Computed values

## reaction ScCp2Cl* → Sc(cyclo[CCHCHCHCH])CpCl* + H* on Al/Sc-terminated Al3Sc(111) precovered with 15.3 Al per nm², 2.03 nm² cell
r²SCAN+rVV10//rev-vdW-DF2 results
remark: the same calculation in rev-vdW-DF2 missed its lab check on clean surfaces' barriers; the surface itself rearranges; it binds differently on the clean surface
change in apparent activation energy relative to the clean surface, both measured from the gas phase: 0.63 eV

## Ru(PF3)5* → Ru(PF3)4* + PF3* on Ru(0001) precovered with 5.0 O atoms/nm², 1.59 nm² cell
optB88-vdW//rev-vdW-DF2 results
remark: the same calculation in rev-vdW-DF2 missed its lab check on clean surfaces' barriers; the barrier may be too high, as the path starts above the reactants' lowest state; the clean surface's value is doubtful; further bonds break past the saddle
change in apparent activation energy relative to the clean surface, both measured from the gas phase: 0.98 eV

## Mo(acac)3* → Mo(acac)2* + acac* on H-precovered Mo(110) (9.1 H/nm²), 1.75 nm² cell, acac: acetylacetonate
r²SCAN+rVV10//rev-vdW-DF2 results
remark: the same calculation in rev-vdW-DF2 missed its lab check on clean surfaces' barriers; it binds differently on the clean surface
change in apparent activation energy relative to the clean surface, both measured from the gas phase: 0.81 eV

## reaction Mo(N(CH3)2)4* → Mo(CH3NCH2)(N(CH3)2)3* + H* on Si-terminated tetragonal MoSi2(112) precovered with 4.8 H per nm², 1.65 nm² cell
r²SCAN+rVV10//rev-vdW-DF2 results
remark: the same calculation in rev-vdW-DF2 missed its lab check on clean surfaces' barriers; the surface itself rearranges; the clean surface was searched harder than the layer; the clean surface's value is doubtful
change in apparent activation energy relative to the clean surface, both measured from the gas phase: -0.37 eV

## (CH3)3CNH2* → CH3C(CH2)(CH3)NH2* + H* on Ir(111) precovered with 6.8 Cl/nm², 1.03 nm² cell
RPBE//rev-vdW-DF2 results
change in apparent activation energy relative to the clean surface, both measured from the gas phase: 0.66 eV

## reaction AlH(CH3)2* → Al(CH3)2* + H* on Al-terminated RuAl(100) precovered with 1.9 chd per nm², 1.61 nm² cell, chd: 1,3-cyclohexadiene
rev-vdW-DF2 results
remark: this method missed its lab check on clean surfaces' barriers; the program warned about an electronic state; the clean surface's cell may differ in width
change in apparent activation energy relative to the clean surface, both measured from the gas phase: -0.11 eV

## reaction Ni(acac)2* → Ni(CH3C(O)CHC(CH2)O)(acac)* + H* on Ni/Si-terminated NiSi(111) precovered with 2.6 H per nm², 1.54 nm² cell, acac: acetylacetonate
RPBE//rev-vdW-DF2 results
remark: it binds differently on the clean surface
change in apparent activation energy relative to the clean surface, both measured from the gas phase: 0.95 eV

## Rh(acac)(CO)2* → Rh(acac)(CO)* + CO* on Rh(211) (B precoverage 11.2 nm⁻²), 1.78 nm² cell, acac: acetylacetonate
rev-vdW-DF2 results
remark: this method missed its lab check on clean surfaces' barriers; the surface itself rearranges; it binds differently on the clean surface
change in apparent activation energy relative to the clean surface, both measured from the gas phase: 0.81 eV

## RhCl3* + H* → RhCl2* + HCl* step on the (110) surface of RhAl, Al/Rh-terminated and precovered with 11.9 H per nm², 1.01 nm² cell
RPBE//rev-vdW-DF2 results
remark: the layer rearranges into a higher form than its reference, and a lower one may exist; the clean surface's value is doubtful
change in apparent activation energy relative to the clean surface, both measured from the gas phase: 1.58 eV

## reaction Co(EtCp)2* → Co(cyclo[C(CHCH3)CHCHCHCH])(EtCp)* + H* on Si-terminated CoSi2(111) precovered with 4.0 CH3 per nm², 1.49 nm² cell
RPBE//rev-vdW-DF2 results
change in apparent activation energy relative to the clean surface, both measured from the gas phase: 0.49 eV

## elementary step Al(CH3)3* → Al(CH3)2* + CH3* on CoAl(110) (Al/Co termination) precovered with 6.6 Cl per nm², 0.91 nm² cell
rev-vdW-DF2 results
remark: this method missed its lab check on clean surfaces' barriers; the saddle has no imaginary mode on a rigid slab; the layer rearranges into a higher form than its reference, and a lower one may exist; it binds differently on the clean surface; DFT didn't follow the whole path; the clean surface's value is doubtful
change in apparent activation energy relative to the clean surface, both measured from the gas phase: 1.06 eV

## SiH3Cl* → SiH3* + Cl* elementary reaction on Si-terminated NbSi2 ((10-12) facet) with an Cl precoverage of 9.1 per nm², 1.53 nm² cell
r²SCAN+rVV10//rev-vdW-DF2 results
remark: the same calculation in rev-vdW-DF2 missed its lab check on clean surfaces' barriers; the layer has a lower arrangement that the search missed; the barrier may be too high, as the path starts above the reactants' lowest state; the surface itself rearranges; counts from the reactant's rearranged layer; the top may be too high, as its layer is in a higher form than the reactant's; the search may have missed a lower arrangement of the layer; may include a further rebuilding of the surface; it binds differently on the clean surface
change in apparent activation energy relative to the clean surface, both measured from the gas phase: 3.41 eV

## reaction H2* → 2 H* on Si-terminated tetragonal WSi2(112) precovered with 8.0 Cl per nm², 1.24 nm² cell
rev-vdW-DF2 results
remark: this method missed its lab check on clean surfaces' barriers; the layer has a lower arrangement that the search missed; the surface itself rearranges; may include a further rebuilding of the surface; the saddle is mainly another motion than the bond's breaking; it binds differently on the clean surface
change in apparent activation energy relative to the clean surface, both measured from the gas phase: 0.02 eV

## SiH2I2* → SiHI2* + H* on Si-terminated TaSi2(10-12) with 11.8 Si/nm² preadsorbed, 1.53 nm² cell
optB88-vdW//rev-vdW-DF2 results
remark: the same calculation in rev-vdW-DF2 missed its lab check on clean surfaces' barriers; it binds differently on the clean surface; the clean surface's value is doubtful
change in apparent activation energy relative to the clean surface, both measured from the gas phase: 0.69 eV

## step SiH3Cl* → SiH2Cl* + H* on EtCp-precovered CoSi(100) (Co/Si termination, 1.9 EtCp nm⁻²), 1.56 nm² cell
r²SCAN+rVV10//rev-vdW-DF2 results
remark: the same calculation in rev-vdW-DF2 missed its lab check on clean surfaces' barriers; the slab's lower magnetic state isn't used; the clean surface's value is doubtful; the clean surface's cell may differ in width
change in apparent activation energy relative to the clean surface, both measured from the gas phase: 0.11 eV

## the reaction Cu(Me-amd)* → Cu* + Me-amd* on Al-terminated θ-CuAl2(001) precovered with 6.8 CH3 per nm², 1.46 nm² cell, Me-amd: N,N'-dimethylacetamidinate
r²SCAN+rVV10//rev-vdW-DF2 results
remark: the same calculation in rev-vdW-DF2 missed its lab check on clean surfaces' barriers; the saddle has no imaginary mode on a rigid slab; the surface itself rearranges; the layer rearranges into a higher form than its reference, and a lower one may exist; the clean surface was searched harder than the layer
change in apparent activation energy relative to the clean surface, both measured from the gas phase: 0.61 eV

## Ni(CO)4* dissociation to Ni(CO)3* and CO* on Al–Ni-terminated NiAl(110) with an adlayer of 12.8 Al atoms nm⁻², 0.94 nm² cell
RPBE//rev-vdW-DF2 results
remark: the saddle has no imaginary mode on a rigid slab; the surface itself rearranges; the clean surface was searched harder than the layer; the clean surface's value is doubtful
change in apparent activation energy relative to the clean surface, both measured from the gas phase: 2.07 eV

## surface reaction OH(a) → H(a) + O(a) over Si-terminated Mo3Si(110) precovered by O at 11.8 per nm², 1.35 nm² cell
RPBE//rev-vdW-DF2 results
remark: the layer has a lower arrangement that the search missed; the surface itself rearranges; the layer rearranges into a higher form than its reference, and a lower one may exist
change in apparent activation energy relative to the clean surface, both measured from the gas phase: 0.24 eV

## reaction H2O* + O* → 2 OH* on Ru/Si-terminated CsCl-type RuSi(110) precovered with 14.4 Si per nm², 0.97 nm² cell
optB88-vdW//rev-vdW-DF2 results
remark: the same calculation in rev-vdW-DF2 missed its lab check on clean surfaces' barriers; the surface itself rearranges; it binds differently on the clean surface
change in apparent activation energy relative to the clean surface, both measured from the gas phase: -1.04 eV

## reaction Pt(CH3)3(Cp)* → Pt(cyclo[CCHCHCHCH])(CH3)3* + H* on Si-terminated PtSi(011) (axes b < a < c) precovered with 17.7 Pt per nm², 1.58 nm² cell
rev-vdW-DF2 results
remark: this method missed its lab check on clean surfaces' barriers; the surface itself rearranges; the clean surface was searched harder than the layer; it binds differently on the clean surface
change in apparent activation energy relative to the clean surface, both measured from the gas phase: -0.74 eV